First-principles data

CoFe3Mn (Cmmm) was studied in r2SCAN meta-GGA (remark: doubtful), where its V/N equals 12.1 Å³ per atom.

Rh2MgSi (Fm-3m) was studied in r²SCAN+D3(BJ), where its V/N equals 13.0 Å³ per atom.

Within r2SCAN meta-GGA, B4PAsSb2 (R3m) is found to have a V/N of 15.4 Å³ per atom.

Ga2Ni4La2Ca (C2/m) was studied in DFT (PBEsol), where its V/N equals 18.7 Å³ per atom.

Within DFT (PBEsol), AcSCl (F-43m) is found to have a V/N of 28.1 Å³ per atom.

ordered ZnS0.75Te0.25 (R3m) was studied in DFT (PBEsol), where its V/N equals 21.2 Å³ per atom.

Within DFT (PBEsol), AuSrAs (P63/mmc) is found to have a V/N of 24.0 Å³ per atom.

Within HSE06 hybrid DFT, Cs2GeCl4Br2 (I4/mmm) is found to have a V/N of 33.7 Å³ per atom.

SnLiSr (P-6m2) was studied in r²SCAN+SOC, where its V/N equals 28.5 Å³ per atom.

Within PET-OMat-S (machine-learned potential), AlPt2 (Pnma) is found to have a V/N of 14.9 Å³ per atom.

Within r2SCAN meta-GGA, YSc2In3Te6 (C2/m) is found to have a V/N of 32.0 Å³ per atom.

LiNa2TeF (P4/mmm) was studied in WC, where its V/N equals 18.8 Å³ per atom.

CoSrAsO6 (P312) was studied in DFT (PBEsol), where its V/N equals 12.3 Å³ per atom.

Within r²SCAN+rVV10, Ga5AlAg12 (P-62m) is found to have a V/N of 16.4 Å³ per atom.

SnCs2Cl3Br (I4mm) was studied in r2SCAN meta-GGA, where its V/N equals 39.1 Å³ per atom.

Within r2SCAN meta-GGA, MoTi2Sb (P4/mmm) is found to have a V/N of 17.3 Å³ per atom.

Al6Cu (I4/mmm) was studied in DFT (PBEsol), where its V/N equals 15.3 Å³ per atom.

NiCo3Fe3 (I4mm) was studied in DFT (PBEsol), where its V/N equals 10.7 Å³ per atom.

Co2Cu3 (C2/m) was studied in r2SCAN meta-GGA, where its V/N equals 11.2 Å³ per atom.

Within PET-MAD-S 1.6 (machine-learned potential), Ru2LaGeSi (I4mm) is found to have a V/N of 18.4 Å³ per atom.

Al6PtSr (P4/mmm) was studied in PET-MAD-S 1.6 (machine-learned potential), where its V/N equals 20.0 Å³ per atom.

Ru2Te3 (R-3) was studied in r2SCAN meta-GGA, where its V/N equals 22.8 Å³ per atom.

BeCN2 (I-4m2) was studied in r2SCAN meta-GGA, where its V/N equals 9.5 Å³ per atom.

Pb8Sc3Zr5 (Cm) was studied in PET-OMAD-S (machine-learned potential), where its V/N equals 24.1 Å³ per atom.